Calculations on interstitial Ti inside the layer in free-standing monolayer TiS3 with rev-vdW-DF2 (remark: depends on the cell's size; a carrier spreads over the cell; the same atoms are lower as another defect; such values missed their lab check) yield a transition level above valence band (+2/+1) of -0.51 eV, a transition level below conduction band (+2/+1) of 0.81 eV and a transition level relative to the vacuum level (+2/+1) of -6.09 eV.